## SrTeF6 (C2/m)
SevenNet-l3i5 (machine-learned potential) results
remark: doubtful
formation enthalpy: -2.8 eV atom⁻¹

## ordered ScOCl0.5I0.5 (P4mm)
HSE06+BSE results
EB of the lowest-lying direct exciton: 0.530 eV
n(589 nm) with excitonic effects: 2.355